r2SCAN meta-GGA run on Ni5Si [Cmmm, orthorhombic], (010) surface plane, film thickness 15.3 Å (remark: doubtful) finished: work function = 4.85 eV
DFT (PBEsol) run on NbCo2Ni [R-3m, rhombohedral], (0001) surface plane, film thickness 18.5 Å finished: work function = 4.98 eV
HSEsol run on VHf2NbC4 [C2/m, monoclinic], (010) surface plane, film thickness 7.9 Å finished: work function = 3.62 eV
HSE06 hybrid DFT run on NbNi2Sn, (110) thin film, thickness ≈ 11 Å, Al substituted for the outermost Sn finished: work function = 4.43 eV
r2SCAN meta-GGA run on Sc2SbTe [R-3m, rhombohedral], (11-20) surface plane, film thickness 4.1 Å finished: work function = 3.60 eV
DFT-LDA run on WNi2Cu [P4/mmm, tetragonal], (110) surface plane, film thickness 7.5 Å finished: work function = 4.63 eV
BEEF-vdW run on AgAuPdSn [F-43m, cubic], (110) surface plane, film thickness 9.2 Å finished: work function = 4.63 eV
DFT (PBEsol) run on CoPdCuSn [P3m1, trigonal], (11-20) surface plane, film thickness 7.8 Å finished: work function = 4.50 eV
MVS run on CaPtAs [P-6m2], (11-20) surface, 10.5 Å film finished: work function = 4.16 eV
BEEF-vdW run on NbRuCu [I4mm, tetragonal], (110) surface plane, film thickness 6.8 Å finished: work function = 4.78 eV
r²SCAN+rVV10 run on MnNi3 [P6_3/mmc, hexagonal], (0001) surface plane, film thickness 4.0 Å finished: work function = 4.66 eV
mBEEF run on BaPtNiAl5 [Imm2, orthorhombic], (100) surface plane, film thickness 6.2 Å finished: work function = 3.80 eV
BLYP run on V4Cr3 [Cm], (010) surface, 4.3 Å film finished: work function = 2.96 eV
r2SCAN meta-GGA run on In3SnBi [C2/m, monoclinic], (110) surface plane, film thickness 8.3 Å finished: work function = 3.98 eV
OFR2 run on V2WSi6 [C222], (001) surface, 19.1 Å film finished: work function = 4.12 eV
optPBE-vdW run on YScAsTe [R3m], (11-20) surface, 4.0 Å film finished: work function = 4.12 eV
DFT-LDA run on Pt5Cu4 [I4/mmm, tetragonal], (100) surface plane, film thickness 8.1 Å finished: work function = 5.21 eV
r²SCAN+SOC run on Hf5CN4 [C2/m, monoclinic], (110) surface plane, film thickness 6.0 Å finished: work function = 3.48 eV
HSE06 hybrid DFT run on SnGe2 [Cmcm, orthorhombic], (001) surface plane, H-capped slab of thickness 13.7 Å finished: work function = 3.99 eV
DFT (PBEsol) run on MgZn6Ga2 [Immm, orthorhombic], (010) surface plane, film thickness 3.7 Å finished: work function = 4.03 eV
BEEF-vdW run on YCoSi [P4/nmm, tetragonal], (100) surface plane, film thickness 7.8 Å finished: work function = 3.59 eV
r²SCAN+D3(BJ)+SOC run on Mg2YAs2 [P-3m1], (11-20) surface, 10.7 Å film finished: work function = 3.35 eV
DFT-LDA run on SrAu2SnSe4 [I222, orthorhombic], (100) surface plane, film thickness 10.2 Å finished: work function = 5.78 eV
HSE06 hybrid DFT run on MoCo2Al [Fm-3m, cubic], (110) surface plane, film thickness 10.3 Å (remark: doubtful) finished: work function = 4.92 eV
HSE06 hybrid DFT run on Ti2CSb [P6_3/mmc, hexagonal], (10-10) surface plane, film thickness 8.3 Å finished: work function = 3.43 eV
WC run on RbK2PtO4 [I-4m2, tetragonal], (100) surface plane, film thickness 9.5 Å finished: work function = 4.26 eV
r2SCAN meta-GGA run on YAu [Cmcm, orthorhombic], (100) surface plane, film thickness 5.5 Å finished: work function = 3.41 eV
DFT (PBEsol) run on FeB2, (10-10) film, about 10 Å thick, with Ru for the outermost Fe finished: work function = 4.83 eV
TM run on V3Au2 [I4/mmm, tetragonal], (110) surface plane, film thickness 6.5 Å finished: work function = 4.72 eV
DFT (PBEsol) run on Al4Si [I4/m, tetragonal], (101) surface plane, film thickness 13.5 Å finished: work function = 4.19 eV
HISS run on YSc2Cu, (110) thin film, approximately 8 Å thick, indexed in the ordered unit cell, with Hf on the outermost Sc sites (remark: doubtful) finished: work function = 3.78 eV
DFT-LDA run on Mg3Si2 [P43212], (100) surface, 10.4 Å film finished: work function = 3.79 eV